{"formula": "CsNpCl6", "sg": "R-3m", "xc": "r2SCAN+U", "average volume of cesium atoms by Bader partitioning [Å³]": 39.4, "average volume of neptunium atoms by Bader partitioning [Å³]": 17.0, "average volume of chlorine atoms by Bader partitioning [Å³]": 35.0}
{"formula": "FePd6In", "sg": "P4/mmm", "xc": "r2SCAN", "remark": "metallic, and in good metals electrons carry most of the heat", "ratio of bulk modulus to shear modulus": 3.29, "v_l [km s⁻¹]": 4.66, "transverse sound velocity [km s⁻¹]": 2.17, "average acoustic velocity [km s⁻¹]": 2.44, "Debye temperature θ_D [K]": 294, "minimal lattice thermal conductivity (k_min) [W/mK]": 0.82}
{"formula": "Co3RhSe8", "sg": "C2/m", "xc": "r2SCAN+rVV10", "reflection dip wavelength λ_dip [nm]": 690, "dip reflectance [%]": 46}
{"formula": "CaMg30NiO32", "sg": "P4/mmm", "xc": "r2SCAN+U shifted to the HSE06 gap", "direct absorption onset at α = 1 μm⁻¹ [eV]": 6.12, "theoretical excess of the optical onset over the energy gap [eV]": 0.48, "direct absorption onset at α = 10 μm⁻¹ [eV]": 7.01, "direct optical absorption coefficient α at λ = 589 nm [per μm]": 0.00, "ideal solar cell efficiency η (thickness L = 0.5 μm, direct absorption) [%]": 0.0}
{"formula": "Ba2ThHfO6", "sg": "I4/m", "xc": "r2SCAN", "energy above the ground-state hull [meV per atom]": 39, "atomisation energy per atom [eV per atom]": 6.96, "ρ [g/cm^3]": 7.91, "formation energy per atom including spin-orbit coupling [eV per atom]": -3.614}
{"formula": "CsNiO2", "sg": "C2/m", "xc": "r2SCAN+U", "average net Bader charge per Cs atom [e]": 0.87, "average net Bader charge per Ni atom [e]": 1.26, "average net Bader charge per O atom [e]": -1.07}
{"formula": "K4PoSe", "sg": "P4/mmm", "xc": "r2SCAN+rVV10", "NN K–Se separation [angstrom]": 3.37, "NN K–Po separation [angstrom]": 3.53}
{"formula": "Na2MgPuS4", "sg": "P2/m", "xc": "r2SCAN", "splitting between the top valence band and the next same-spin band [eV]": 0.17}
{"formula": "Ca2Ni6P5", "sg": "I4/mmm", "xc": "r2SCAN", "Ni 3d electron count per atom (filled states)": 8.9, "E_F-referenced center of mass of the occupied Ni 3d partial DOS [eV]": -2.33, "P 3p electron count per atom (filled states)": 4.0, "E_F-referenced center of mass of the occupied P 3p partial DOS [eV]": -4.96}
{"formula": "LiMoS2", "sg": "P-1", "xc": "r2SCAN", "ratio of bulk modulus to shear modulus": 1.53, "v_l [km s⁻¹]": 6.00, "transverse sound velocity [km s⁻¹]": 3.55, "average acoustic velocity [km s⁻¹]": 3.93, "Debye temperature θ_D [K]": 470, "minimal lattice thermal conductivity (k_min) [W/mK]": 1.2}
{"formula": "LaPt2SnSb", "sg": "P4/nmm", "case": "121Sb Mössbauer spectroscopy", "xc": "r2SCAN", "δ_IS (Sb, rel. to InSb) [mm/s]": 2.00, "quadrupole coupling eQV_zz at the Sb site [mm/s]": -1.03, "EFG V_zz (Sb) [×10²¹ V/m²]": 2.35, "η_Q(Sb)": 0.00}
{"formula": "Ca2Ag3AuGa4", "sg": "P-4m2", "xc": "r2SCAN", "atomic volume [Å^3/atom]": 20.5}
{"formula": "SrAg6Ge2", "sg": "P4/mmm", "xc": "r2SCAN", "distance between nearest germanium atoms [angstrom]": 2.49, "NN Ag–Ge separation [angstrom]": 2.64, "distance between nearest silver atoms [angstrom]": 2.86, "NN Sr–Ge separation [angstrom]": 3.40}
{"formula": "NbON", "sg": "P21/m", "xc": "r2SCAN", "average net Bader charge per Nb atom [e]": 2.66, "average net Bader charge per O atom [e]": -1.19, "average net Bader charge per N atom [e]": -1.48}
{"formula": "TlP2IO8", "sg": "C2/m", "xc": "r2SCAN", "theoretical E_g [eV]": 2.85}
{"formula": "LuRuO4", "sg": "P21/c", "xc": "r2SCAN", "remark": "elastically unstable", "elastic stiffness constant C44 [GPa]": 99.5, "elastic stiffness constant C55 [GPa]": 68.4, "elastic stiffness constant C66 [GPa]": -22.2, "elastic stiffness constant C15 [GPa]": 11.3, "elastic stiffness constant C25 [GPa]": 20.9, "elastic stiffness constant C35 [GPa]": -5.5}
{"formula": "Y2Ir4Ga3Sn", "sg": "P-4m2", "xc": "r2SCAN", "Fermi-level DOS projected onto Y 4d orbitals (per eV per Y atom)": 0.50, "Fermi-level DOS projected onto Ir 5d orbitals (per eV per Ir atom)": 0.36, "Fermi-level DOS projected onto Ga 4s orbitals (per eV per Ga atom)": 0.048, "Fermi-level DOS projected onto Ga 4p orbitals (per eV per Ga atom)": 0.28, "Fermi-level DOS projected onto Sn 5s orbitals (per eV per Sn atom)": 0.038, "Fermi-level DOS projected onto Sn 5p orbitals (per eV per Sn atom)": 0.42}
{"formula": "RbLiTcBr6", "sg": "P-31c", "xc": "r2SCAN+rVV10", "m_e* [mₑ]": 9.30}
{"formula": "Gd7CoI12", "sg": "P1", "xc": "r2SCAN+rVV10 shifted to the HSE06 gap", "theoretical excess of the optical onset over the energy gap [eV]": 0.03, "direct absorption onset at α = 10 μm⁻¹ [eV]": 2.61, "direct optical absorption coefficient α at λ = 589 nm [per μm]": 7.5, "ideal solar cell efficiency η (thickness L = 0.5 μm, direct absorption) [%]": 13.5}
{"formula": "CaNiPtGe2", "sg": "I-4m2", "xc": "r2SCAN", "elastic stiffness constant C11 [GPa]": 159, "elastic stiffness constant C12 [GPa]": 50.7, "elastic stiffness constant C13 [GPa]": 83.7, "elastic stiffness constant C33 [GPa]": 164, "elastic stiffness constant C44 [GPa]": 42.5, "elastic stiffness constant C66 [GPa]": 8.4}
{"formula": "Co2Rh5Ir3", "sg": "C2/m", "xc": "r2SCAN", "atomic volume [Å^3/atom]": 13.4}
{"formula": "CsK2Mn(PO4)2", "sg": "C2/m", "xc": "r2SCAN+U", "m_e* [mₑ]": 47.00}
{"formula": "C3H11Br3InNSi", "sg": "P21/c", "xc": "r2SCAN+rVV10", "EFG V_zz (N) [×10²¹ V/m²]": 2.95, "η_Q(N)": 0.66, "unsigned quadrupole coupling constant (QCC) of N [MHz]": 1.46, "highest N NQR frequency [MHz]": 1.34, "EFG V_zz (In) [×10²¹ V/m²]": -2.27, "η_Q(In)": 0.36}
{"formula": "MgIr3Si7", "sg": "R-3c", "xc": "r2SCAN", "bulk modulus [GPa]": 183}